Computed values

Mn on Zn's site in wurtzite ZnO in P63mc (charge +1, spin 2, about Cs symmetry, nucleus: Mn with 4 O at 1.88 to 1.94 Å, part of the defect and with the most spin) was studied in PBEsol on HSE06 geometries (remark: not checked against measurements), where its nuclear quadrupole coupling constant of ⁵⁵Mn equals -41.1 MHz. Within r2SCAN+rVV10, one H2O molecule in vitreous Si₂N₂O (most stable site in a single supercell, center 3.14 Å from the nearest unperturbed host atom, shortest guest–host distance d(H–N) = 2.48 Å, static) (remark: a learned potential made the glass; for the intact gas, which may also react with the glass) is found to have a largest harmonic wavenumber of the guest species with the host immobilized of 3820 cm-1, a 2nd highest guest harmonic frequency in the frozen-host approximation of 3700 cm-1, a harmonic wavenumber ν̃ of the 3rd highest guest mode in a rigid glass matrix of 1610 cm-1, a 4th highest harmonic eigenfrequency of the guest with the glass immobilised of 350 cm-1, a 5th highest harmonic eigenfrequency of the guest with the glass immobilised of 270 cm-1 and a 6th highest harmonic eigenfrequency of the guest with the glass immobilised of 180 cm-1. Within r2SCAN+rVV10, a (001) superlattice of anatase TiO2 and SiO2 (1 and 1 cation planes in turn, stress-free, space group I-4m2) (remark: not checked against measurements) is found to have a proportion of the valence band edge derived from oxygen states of 0.87, a proportion of the valence band edge derived from titanium states of 0.12 and a proportion of the conduction band edge derived from titanium states of 0.98. Within r2SCAN, diffusion of the Mo vacancy in bulk tetragonal MoSi2 (remark: this method missed its lab check) is found to have a barrier to migration of 5.90 eV.